Simulation summary

Hf3 N4 Sc2 (P3̄m1) by DFT-r2SCAN => heat of formation -1.90 eV per atom
F-43m CdSe(110) on C2/m Al2O3(100) by r2SCAN+rVV10 with HSE06 band edges => valence band lineup (CdSe measured from Al₂O₃) 1.75 eV, conduction band lineup (CdSe measured from Al₂O₃) -3.50 eV
Au on GaAs(110) by r2SCAN with HSE06 band edges (remark: this method failed a lab check: a barrier's change between two contacts on one III–V crystal; this method failed a lab check: a barrier's change between two nitrides or other such compounds on Si or Ge) => n-type Schottky barrier height 0.820 eV, p-type Schottky barrier height 0.405 eV [experiment: Au on GaAs: Schottky barrier for electrons 0.9 eV (single crystal, (110) face, in situ cleaved, n-type, CPD), Schottky barrier for holes 0.42 eV (300 K, typical value, clean interface, zero field)]
NiSi (001)/Ca₃VN₃ (100) by r2SCAN+rVV10 with HSE06 band edges (remark: this method failed a lab check: a barrier's change between two metals on one substrate) => n-type Schottky barrier height 0.826 eV, p-type Schottky barrier height 1.08 eV
SrAl₄O₇ (110)/MgSe (100) heterojunction by r2SCAN+rVV10 with HSE06 band edges => valence band lineup (SrAl₄O₇ measured from MgSe) -2.39 eV, conduction band lineup (SrAl₄O₇ measured from MgSe) 0.667 eV
silver containing dissolved calcium at 700 kelvin by DFT-r2SCAN => grain boundary segregation free energy -0.444 eV, strongest segregation energy -0.700 eV, volume change per dissolved impurity atom 10.4 Å3
MgCu₂ (110)/ThTe (110) interface by r2SCAN+rVV10 => ideal work of separation 2.30 J m-2, minimum interfacial distance 2.54 Å, contact potential difference Φ(MgCu₂) − Φ(ThTe) 1.48 eV
CdF₂ (111)/XeF₄ (100) heterojunction by r2SCAN+rVV10 with HSE06 band edges => valence band lineup (CdF₂ measured from XeF₄) 0.659 eV, conduction band lineup (CdF₂ measured from XeF₄) 1.24 eV
Nb₃Pt (110)/tetragonal HfO₂ (100) interface, fit 3 by r2SCAN+rVV10 (remark: this method failed a lab check: work of separation) => ideal work of separation 2.66 J m-2
TiSi₂ on SiGe (100) by DFT-r2SCAN => interfacial energy σ 1.57 J m-2
Ca₄Sb₂O (001)/CaCl₂ (010) heterojunction, fit 4 by r2SCAN+rVV10 with HSE06 band edges => valence band lineup (Ca₄Sb₂O measured from CaCl₂) 4.59 eV, conduction band lineup (Ca₄Sb₂O measured from CaCl₂) -1.09 eV
Ta (111)/1L MoSi₂N₄ by r2SCAN+rVV10 with HSE06 band edges (remark: this method failed a lab check: a barrier's change between two contacts, against spectra) => n-type Schottky barrier height -0.0487 eV, p-type Schottky barrier height 2.43 eV
CdP₂ (100)/Bi₂SiO₅ (110) interface, fit 2 by r2SCAN+rVV10 => ideal work of separation 0.877 J m-2, minimum interfacial distance 2.16 Å, interface dipole 0.620 eV
bilayer Bi3Se4 by r2SCAN+rVV10 (remark: this method failed a lab check: work of separation) => W_sep 0.312 J m-2
hexagonal La (0001)/Bi (0001) interface by r2SCAN+rVV10 => ideal work of separation 2.27 J m-2, minimum interfacial distance 3.13 Å, contact potential difference Φ(La) − Φ(Bi) -0.787 eV
Sr₃BiN (110)/CuGaS₂ (110) heterojunction by r2SCAN+rVV10 with HSE06 band edges => valence band lineup (Sr₃BiN measured from CuGaS₂) 1.02 eV, conduction band lineup (Sr₃BiN measured from CuGaS₂) -0.443 eV